Computed values

At the HSE06 level, Ce₂ZnNiN (space group P4/mmm, no. 123) shows a calculated band gap E_g of 0.00 eV.